DFT results

[EAM (force field)] Ag2Pt3 [I4/mmm], (110) facet, 5.9 Å thick film: surface formation energy = 1.70 J m⁻²
[vdW-DF-cx] CoRu5Sc6 [Immm]: density of states N(E) averaged over approximately E_F ± 0.4 eV = 0.939 states/eV per atom